Calculated properties

With HSE06 hybrid DFT, we obtain for Nb on Ge's site in diamond-cubic Ge (space group Fd-3m) an off-centre displacement of the Nb atom at charge 0 of 0.25 Å and an off-centre displacement of the Nb atom at charge -1 of 0.12 Å.